AuAsO4 (C2/c) | r²SCAN | lowest optical phonon at the zone centre (negative if imaginary) 84.38 cm⁻¹ | mean lattice thermal conductivity at 300 K 9.728 W/(m K) | mean lattice thermal conductivity at 300 K with a single isotope of each element 9.732 W/(m K)
CuAl2 (I4_1/amd) | r²SCAN | formation energy -0.09 eV per atom; vs experimental value: CuAl2 (θ, I4/mcm): formation enthalpy -40.2 kJ/mol
Cu4BP (P4/mmm), on the lattice of Ni4BP | HSEsol | calculated band gap 0.00 eV
MgTi2LaC (P4/mmm) | r²SCAN | volume 19.7 Å³ per atom